Simulation summary

formula, symmetry, system, method, remark, isotropic hyperfine constant a_iso of ¹³⁹La [MHz], ¹³⁹La dipolar hyperfine term A_dip (A∥ = A_iso + 2A_dip) [MHz]
hexagonal La2O3, P-3m1, "Ge on La's site next to a vacancy of La, charge -1, spin 1/2, about C1 symmetry, nucleus: La with 7 O at 2.34 to 2.71 Å, 2.71 Å from the atom with the most spin", PBEsol on HSE06 geometries, this charge is never the stable one; the isotropic part lacks core polarization, -14.0, 0.72
HfO2, Pca21, "La on Hf's site next to Mg on Hf's site, charge 0, spin 1/2, about C1 symmetry, nucleus: La with 8 O at 2.19 to 2.99 Å, part of the defect, 4.04 Å from the atom with the most spin", r²SCAN on HSE06 geometries, the electron may be partly the host's own; the isotropic part lacks core polarization, 0.62, 1.80
HZO, No. 7, "defect pair of La incorporated on the Zr sublattice and Y incorporated on the Hf sublattice (La(Zr)–Y(Hf)), polar orthorhombic phase, Hf and Zr in alternate (001) planes, charge -1, spin 1/2, about C1 symmetry, nucleus: La with 8 O at 2.27 to 2.84 Å, part of the defect, 2.33 Å from the atom with the most spin", HSE06, this charge is never the stable one; the isotropic part lacks core polarization, 106, 49.0
alpha-alumina, -, "defect pair of La incorporated on the Al sublattice and a native O interstitial (La(Al)–O(i)), charge -1, spin 1/2, about C1 symmetry, nucleus: La with 10 O at 2.16 to 2.97 Å, part of the defect, 2.44 Å from the atom with the most spin", DD-PBE0 on HSE06 geometries, this charge is never the stable one; the isotropic part lacks core polarization, -2.29, 4.12